## Ti3AlC (Pm-3m), V substituting for Ti, 1 in 24
DFT (PBEsol) results
energy of substitution: 0.71 eV

## Pd6Sn2Si (P-62m), (10-10) surface, film 18.0 angstroms in thickness
OFR2 results
remark: doubtful: it includes the strain energy of another functional's geometry
surface energy γ: 1.35 J/m2

## V4NiGa (Cmmm), (100) surface, film 9.8 angstroms in thickness
DFT (PBEsol) results
surface energy γ: 2.54 J/m2

## LaFeSi2 (Cmcm), (001) surface, 4.0 Å film
DFT (PBEsol) results
electron work function: 3.68 eV

## Ba4SbTe2Br (I4/mmm)
DFT (PBEsol) results
θ_D from the mean sound velocity: 172.0 K

## LuScH2O2Se2 (Pm)
DFT (PBEsol) results
effective mass of electrons: 1.18 m_0

## FrTlCl3, thin (110)-oriented layer, around 8 angstroms thick, outermost chlorine swapped out for fluorine
HSE06 hybrid DFT results
electron affinity (EA): 3.52 eV

## L12 TaCo3, Co-site As (As_{Co}), 1 out of 24
PET-OMat-S (machine-learned potential) results
energy of substitution: 0.13 eV

## ScCuAgAl3 (P63/mmc)
DFT-LDA results
density of electronic states g(E) within roughly 0.4 eV on either side of the Fermi level: 0.326 states/eV per atom

## hexagonal tantalum diboride, (11-20) surface, film 7.7 angstroms in thickness
DFT (PBEsol) results
electron work function: 4.81 eV
expt.: TaB2 (P6/mmm): work function 4.09 eV (298 K)

## Mg2Zn3Se2Te3 (Cm), Zn-site In (In_{Zn}) (site 1 of 3), 1 out of 9
HISS results
theoretical max. energy gap near E_F: 1.750 eV
theoretical HOMO-LUMO gap: 0.000 eV

## CuAlSTe (Cc), (010) surface, 11.9 Å film
DFT (PBEsol) results
ionization potential: 5.27 eV

## BaAg5Ga2 (Immm)
DFT (PBEsol) results
lowest optical-branch frequency at the BZ center (negative for an imaginary mode): 30.71 1/cm

## SrAs (P-6m2), As-site Pb (Pb_{As}), 4.17% Pb substitution
r2SCAN+SOC results
theoretical HOMO-LUMO gap: 0.000 eV

## Fe3Ga2 (R-3m), (11-20) surface, film 4.0 angstroms in thickness
r2SCAN meta-GGA results
density of electronic states g(E) within roughly 0.2 eV on either side of the Fermi level: 0.623 states/eV per atom
spin polarization near E_F: -24.91 %
maximum spin magnetic moment on a single atom: 2.892 μ_B

## monoclinic La2MnNiO6, (010) surface, film 10.8 angstroms in thickness
BEEF-vdW results
maximum spin magnetic moment on a single atom: 2.827 μ_B

## Co7Ge3 (C2/m), (110) surface, film 14.3 angstroms in thickness
HSE06 hybrid DFT results
remark: doubtful: it includes the strain energy of another functional's geometry
surface energy γ: 0.90 J/m2

## BaSrBiAt (R3m), (11-20) surface, 7.5 Å film
DFT (PBEsol) results
surface energy γ: 0.53 J/m2

## LaScNi2Si2 (P-3m1), (11-20) surface, film 4.1 angstroms in thickness
r2SCAN meta-GGA results
mean NN distance: 2.435 angstrom
extent of the slab's atomic coordinates along the surface normal: 2.574 angstrom
minimum distance between any two atoms: 2.300 angstrom

## Au6Ag5In (Immm), (001) surface, film 18.2 angstroms in thickness
HSE06 hybrid DFT results
remark: doubtful: it includes the strain energy of another functional's geometry
surface energy γ: 0.94 J/m2

## L12 ZrPt3 (Pm-3m), (111) surface, film 6.9 angstroms in thickness
DFT (PBEsol) results
surface energy γ: 2.08 J/m2

## TiMn2O6 (P-31m), (10-10) surface, 16.5 Å film
r2SCAN+rVV10 results
remark: not the ground state; doubtful: it includes the strain energy of another functional's geometry
surface energy γ: 2.30 J/m2

## FeCo4Ni4 (I4/mmm), (001) surface, film 3.5 angstroms in thickness
DFT (PBEsol) results
surface energy γ: 2.79 J/m2

## Na3TeH (Pm-3m), neutral vacancy on the H sublattice (V_{H}), 40-atom cell, chemical potentials of the pure elements
r2SCAN meta-GGA results
defect formation enthalpy ΔH_f: 1.27 eV

## TaVMo (P4/nmm), (100) surface, film 7.8 angstroms in thickness
TM results
remark: doubtful: it includes the strain energy of another functional's geometry
surface energy γ: 3.30 J/m2

## Ti2Cu3Al (Cmmm)
PET-OMat-S (machine-learned potential) results
cell volume per atom: 14.1 Å³ per atom

## Fe2Co2PtNi (P-3m1)
DFT (PBEsol) results
elastic stiffness c13: 111.5 GPa
elastic stiffness c33: 479.1 GPa
elastic stiffness c44: 49.94 GPa
maximum spin magnetic moment on a single atom: 2.742 μ_B
Voigt-Reuss-Hill Poisson ratio ν_VRH: 0.344
aggregate compressional wave velocity V_P: 5.410 km s⁻¹

## SrMg4Ag2 (P42/mnm)
r2SCAN meta-GGA results
lattice constant a: 8.508 angstrom
unit-cell edge length c: 4.585 angstrom
D_calc: 4.008 g/cm^3
mean NN distance: 2.920 angstrom
minimum distance between any two atoms: 2.849 angstrom

## MgCdSe2 (R-3m), (11-20) surface, film 7.9 angstroms in thickness
DFT-LDA results
electron affinity (EA): 4.86 eV

## Zr3NbPd2, thin (110)-oriented layer, parent-cubic {110} orientation, thickness of about 10 Å, with replacement of the outermost palladium by platinum
HISS results
theoretical band-gap energy: 0.00 eV

## VMo2B2 (P4/mbm)
PET-OMAD-S (machine-learned potential) results
cell volume per atom: 10.6 Å³ per atom

## ilmenite-type calcium tin oxide, (11-20) surface, film 5.5 angstroms in thickness
BLYP results
electron affinity (EA): 3.22 eV